First-principles data

At the SevenNet-l3i5 (machine-learned potential) level, Al3Y6O2 (space group #139) shows a lowest optical phonon at the zone centre (negative if imaginary) of 42.85 cm⁻¹.
According to r2SCAN, ZrGe2Si3N8 (space group #9) has a lowest optical phonon at the zone centre (negative if imaginary) of 113.2 cm⁻¹, a mean electronic relative permittivity of 4.748 and a long-wavelength refractive index (mean over directions) of 2.179.
According to PET-MAD-S 1.6 (machine-learned potential), V4WC4P (space group R-3m) has a lowest optical phonon at the zone centre (negative if imaginary) of 68.71 cm⁻¹.
At the PBEsol level, Al4GaPAs4 (space group #160) shows a lowest optical phonon at the zone centre (negative if imaginary) of 49.66 cm⁻¹.
At the rev-vdW-DF2 level, 1T-PtSe2 (space group P-3m1) (+1.5% biaxial strain in the (0001) plane) shows a lowest optical phonon at the zone centre (negative if imaginary) of 153.8 cm⁻¹.
According to SevenNet-l3i5 (machine-learned potential), Al4CuAgPtNi (space group #25) has a lowest optical phonon at the zone centre (negative if imaginary) of 64.16 cm⁻¹.
At the r2SCAN level, RbCdInCl6 (space group P312) shows a lowest optical phonon at the zone centre (negative if imaginary) of 47.76 cm⁻¹.
At the PET-OMat-S (machine-learned potential) level, Zr2MgN (space group #12) (remark: doubtful) shows a lowest optical phonon at the zone centre (negative if imaginary) of 135.3 cm⁻¹.